Calculated properties

Within r2SCAN, Sr2Rh2Zn3 (C2/m) is found to have a width of hyperbolic range of 0.00 eV and a mean interband ε2 from 800 to 2500 nm of 37.
Within r2SCAN, HfTi3Bi2As2 (P3m1) is found to have a formation energy of -0.69 eV per atom.
Within r2SCAN, GdCuSi (P6_3/mmc) is found to have an absorption of a small sphere in water (400 to 700 nm) of 23 μm²/μm³ and an absorption of a small sphere in water (700 to 1350 nm) of 5.0 μm²/μm³.
Ce2WN4 (I4/mmm) was studied in r2SCAN, where its electrons per atom (filled shells, Ce 5d) equals 1.4, its band centre from the Fermi level (filled shells, Ce 5d) equals -3.63 eV, its electrons per atom (filled shells, Ce 4f) equals 1.1, its band centre from the Fermi level (filled shells, Ce 4f) equals -0.83 eV, its electrons per atom (filled shells, W 5d) equals 3.4 and its band centre from the Fermi level (filled shells, W 5d) equals -4.94 eV.
VCl3·6H2O (P2_1/c) was studied in r2SCAN+U+rVV10, where its electrons per atom (filled shells, V 3d) equals 3.1, its band centre from the valence band top (filled shells, V 3d) equals -1.95 eV, its electrons per atom (filled shells, O 2p) equals 5.0, its band centre from the valence band top (filled shells, O 2p) equals -5.46 eV, its electrons per atom (filled shells, H 1s) equals 0.4 and its band centre from the valence band top (filled shells, H 1s) equals -8.17 eV.
Within r2SCAN, Mo2RhIr5 (Amm2) is found to have a reflectance (450 nm) of 64 %, a reflectance (550 nm) of 62 %, a reflectance (633 nm) of 61 % and a reflectance (650 nm) of 61 %.
Ti2Ta3Ru (P6_3/mmc) was studied in r2SCAN, where its nearest neighbours (Ta–Ru) equals 2.60 Å and its nearest neighbours (Ti–Ta) equals 2.99 Å.
Li3PaSn2Se6 (C2/m) was studied in r2SCAN shifted to the HSE06 gap, where its refractive index at 589 nm (perpendicular to the ab plane) equals 3.01, its refractive index at 589 nm (along b) equals 3.59 and its refractive index at 589 nm (along a) equals 3.60.
Within r2SCAN, Cs2TlLaF6 (P21/c) is found to have a formation energy of -3.30 eV per atom.
RbY2Cu3S5 (Cmcm) was studied in r2SCAN, where its energy above hull equals 6 meV/atom, its cohesive energy equals 4.67 eV/atom and its density equals 4.51 g/cm³.
Within r2SCAN+rVV10, CuC10N2H6I4Br2 (P-1) is found to have an electron effective mass of 11.00 electron masses.
Within r2SCAN, V4Cr3Co (Pmmm) is found to have a volume of 12.4 Å³ per atom.